Computed values

crystal & system & functional & remark & ΔE$_{rem}$ (minimum over sites found, any ligands supplied by the surface) [eV] \\
\hline
initially bare Cu(111), after adsorbing 9.1 H per nm² & removal of one surface atom as CuH(g), 0.66 nm² cell & r2SCAN+rVV10 & not checked against measurements; an upper bound & 4.43 \\
F-adsorbed Mo(100) (θ = 30.3 F/nm², initially adsorbate-free surface) & removal of one surface atom as MoF6(g), 0.79 nm² supercell & rev-vdW-DF2//r2SCAN+rVV10 & not checked against measurements; a rebuilt layer, which a real surface needn't reach; an upper bound; its electronic state is in doubt; r2SCAN+rVV10's magnetism here may be an artefact & 1.88 \\
H-adsorbed Ni(111) (θ = 19.2 H/nm², initially adsorbate-free surface) & removal of one surface atom as Ni(g), 0.62 nm² supercell & rev-vdW-DF2//r2SCAN+rVV10 & not checked against measurements; an upper bound; its electronic state is in doubt & 6.19 \\
HF/hydroxylated Y$_2$O$_3$(111) (bixbyite, 4.1 HF per nm² adsorbed on a surface with 3.1 bridging OH per nm²) & removal of one surface atom as YF3(g), 1.94 nm² supercell & r2SCAN+rVV10 & not checked against measurements; an upper bound & 6.54 \\
clean Al(111) surface & removal of one surface atom as Al(g), 0.83 nm² supercell & rev-vdW-DF2//r2SCAN+rVV10 & not checked against measurements; an upper bound & 3.83 \\
initially bare NiAl(110), after adsorbing 13.0 Cl per nm² & removal of one surface atom as AlCl3(g), 0.92 nm² cell & r2SCAN+rVV10 & not checked against measurements; a rebuilt layer, which a real surface needn't reach; an upper bound; r2SCAN+rVV10's magnetism here may be an artefact & 1.28 \\
initially bare Rh(100), after adsorbing 10.5 O per nm² & removal of one surface atom as RhO2(g), 1.15 nm² cell & r2SCAN+rVV10 & not checked against measurements; a rebuilt layer, which a real surface needn't reach; an upper bound; r2SCAN+rVV10's magnetism here may be an artefact & 6.47 \\
4H-SiC(0001), with one H on each top Si atom, after adsorbing 12.2 O per nm² & removal of one surface atom as CO2(g), 0.98 nm² supercell & rev-vdW-DF2//r2SCAN+rVV10 & not checked against measurements; a rebuilt layer, which a real surface needn't reach; an upper bound; on the hexagonally stacked one of this polytype's two terraces & 8.25 \\
MgO(100), initially unterminated, after 5.7 O/nm² were exchanged for 2 Cl each & removal of one surface atom as MgCl2(g), 1.41 nm² supercell & rev-vdW-DF2//r2SCAN+rVV10 & not checked against measurements; a rebuilt layer, which a real surface needn't reach; an upper bound & 2.93 \\
Si0.5Ge0.5(100)-(2×1), with one H on each dimer atom, after adsorbing 3.3 HCl per nm² & removal of one surface atom as SiCl3(g), 1.23 nm² cell & HSE06//r2SCAN+rVV10 & not checked against measurements; a rebuilt layer, which a real surface needn't reach; an upper bound; one random arrangement of the alloy & 2.58 \\
F-adsorbed Si(100) (θ = 10.2 F/nm², clean starting surface: p(2×2), buckled dimers) & removal of one surface atom as SiF2(g), 1.18 nm² supercell & RPBE//r2SCAN+rVV10 & not checked against measurements; a rebuilt layer, which a real surface needn't reach; an upper bound & 1.79 \\
clean Pt(110) surface & removal of one surface atom as Pt(g), 0.87 nm² supercell & rev-vdW-DF2//r2SCAN+rVV10 & not checked against measurements; an upper bound; its electronic state is in doubt; r2SCAN+rVV10's magnetism here may be an artefact & 5.86 \\
amorphous HfO$_2$ with an initial OH density of 6.7 × 10¹⁴ cm⁻², after adsorbing 1.7 × 10¹⁴ HF cm⁻² & removal of one surface atom as H2O(g), 1.20 nm² supercell & HSE06//r2SCAN+rVV10 & not checked against measurements; a rebuilt layer, which a real surface needn't reach; an upper bound; one patch of a glass that a learned potential made & 1.40 \\
clean Ru(10$\bar{1}$0) surface & removal of one surface atom as Ru(g), 0.92 nm² supercell & RPBE//r2SCAN+rVV10 & not checked against measurements; an upper bound; its electronic state is in doubt; r2SCAN+rVV10's magnetism here may be an artefact & 6.92 \\
originally adsorbate-free β-Si$_3$N$_4$(10$\bar{1}$0) with 6.0 × 10¹⁴ N atoms/cm² each replaced by 3 F & removal of one surface atom as SiF4(g), 1.32 nm² supercell & RPBE//r2SCAN+rVV10 & not checked against measurements; a rebuilt layer, which a real surface needn't reach; an upper bound & 2.23 \\
O-adsorbed Ge(100) (θ = 3.1 O/nm², clean starting surface: p(2×2), buckled dimers) & removal of one surface atom as GeO(g), 1.28 nm² supercell & HSE06//r2SCAN+rVV10 & not checked against measurements; a rebuilt layer, which a real surface needn't reach; an upper bound & 2.44 \\
AlN (10$\bar{1}$0) surface, bare before adsorption, with 13.0 × 10¹⁴ Cl atoms/cm² adsorbed & removal of one surface atom as AlCl3(g), 0.93 nm² supercell & RPBE//r2SCAN+rVV10 & not checked against measurements; a rebuilt layer, which a real surface needn't reach; an upper bound & 0.13 \\
InP (110) surface, bare before adsorption, with 8.2 × 10¹⁴ Cl atoms/cm² adsorbed & removal of one surface atom as InCl(g), 1.47 nm² supercell & HSE06//r2SCAN+rVV10 & not checked against measurements; a rebuilt layer, which a real surface needn't reach; an upper bound & 1.63 \\
initially bare TiN(100), after adsorbing 11.2 F per nm² & removal of one surface atom as TiF(g), 0.71 nm² cell & r2SCAN+rVV10 & not checked against measurements; an upper bound; the slab may be too thin & 7.53 \\
hydroxylated wz-ZnO(0001) with a bridging OH density of 5.6 nm⁻², after HCl adsorption to 1.8 nm⁻² & removal of one surface atom as ZnCl2(g), 1.08 nm² supercell & HSE06//r2SCAN+rVV10 & not checked against measurements; a rebuilt layer, which a real surface needn't reach; an upper bound; the polar slab has an unscreened field & 4.21 \\
(010)-oriented NiSi (Pnma axes, b shortest) with 7.1 iodine atoms per square nanometer adsorbed on its previously bare surface & removal of one surface atom as NiI2(g), 1.13 nm² supercell & r2SCAN+rVV10 & not checked against measurements; a rebuilt layer, which a real surface needn't reach; an upper bound; the starting surface has a lower form & 3.96 \\
Cl adsorbed on clean cubic TaN(100), coverage 10.4 nm⁻² & removal of one surface atom as TaCl(g), 0.77 nm² supercell & RPBE//r2SCAN+rVV10 & not checked against measurements; a rebuilt layer, which a real surface needn't reach; an upper bound; r2SCAN+rVV10's magnetism here may be an artefact; the slab may be too thin; the starting surface has a lower form & 5.39 \\
F-containing amorphous Al$_2$O$_3$ (restructured, HF uptake of 5.4 molecules nm⁻²) & removal of one surface atom as AlF3(g), 1.11 nm² supercell & rev-vdW-DF2//r2SCAN+rVV10 & not checked against measurements; a rebuilt layer, which a real surface needn't reach; an upper bound; one patch of a glass that a learned potential made & 3.07 \\
originally adsorbate-free amorphous InGaZnO$_4$ following oxygen-to-fluorine exchange (3.4 O removed per nm², 2 F added per O removed) & removal of one surface atom as ZnF2(g), 1.16 nm² supercell & r2SCAN+rVV10 & not checked against measurements; a rebuilt layer, which a real surface needn't reach; an upper bound; one patch of a glass that a learned potential made & 4.00 \\